{"formula": "a regular As-As bond near the interface of Al2O3 on As-terminated In0.5Ga0.5As(001)", "case": "1.2 Å into the In0.5Ga0.5As from interface 1, the upper As-terminated (001) face of In0.5Ga0.5As against Al2O3, total charge 0, reaction: among the atoms of As-As + NH3, a step that breaks As-Al, O-Al and N-H and forms As-H", "xc": "HISS", "remark": "one path at one site in one model; a more direct path may be much lower; not checked against measurements", "energy of the transition state relative to the neutral site alone and NH3 in the gas [eV]": 1.07}